{"compound": "GaSi3C3N", "space_group": "Pm", "system": "(013) surface", "method": "r2SCAN", "E_surf [J m⁻²]": 2.63}
{"compound": "Sc6Mg3O", "space_group": "R-3m", "system": "(02-21) surface", "method": "r2SCAN", "E_surf [J m⁻²]": 1.04}
{"compound": "orthorhombic Zn2AlO2N", "space_group": "Cmc2_1, No. 36", "system": "(100) surface", "method": "r2SCAN", "E_surf [J m⁻²]": 0.97}
{"compound": "tetragonal Cd4TeSeS2", "space_group": "I-42m, No. 121", "system": "(110) surface", "method": "r2SCAN", "E_surf [J m⁻²]": 0.35}
{"compound": "HT-LCO", "system": "(10-17) surface, non-spin-polarized", "method": "r2SCAN+U", "E_surf [J m⁻²]": 1.48}
{"compound": "BaO2", "space_group": "Pa-3", "system": "(110) surface", "method": "r2SCAN", "E_surf [J m⁻²]": 0.23}
{"compound": "Pt", "space_group": "Fm-3m", "system": "(110) surface", "measured": "Pt (Fm-3m): mean surface energy 2.28 J/m² (polycrystal)", "method": "r2SCAN", "E_surf [J m⁻²]": 1.90}
{"compound": "rhombohedral ScPd4Al3", "space_group": "R-3m, No. 166", "system": "(01-15) surface", "method": "r2SCAN", "E_surf [J m⁻²]": 1.43}
{"compound": "monoclinic Ba2SrUO6", "space_group": "P2_1/c, No. 14", "system": "(001) surface", "method": "r2SCAN", "E_surf [J m⁻²]": 0.86}
{"compound": "orthorhombic Sr2Pt8P", "space_group": "Amm2, No. 38", "system": "(160) surface", "method": "r2SCAN", "E_surf [J m⁻²]": 1.41}
{"compound": "hexagonal BaCeN2", "space_group": "P6_3/mmc, No. 194", "system": "(0001) surface", "method": "r2SCAN", "E_surf [J m⁻²]": 0.81}
{"compound": "hexagonal LiHg3", "space_group": "P6_3/mmc, No. 194", "system": "(0001) surface", "method": "r2SCAN", "E_surf [J m⁻²]": 0.42}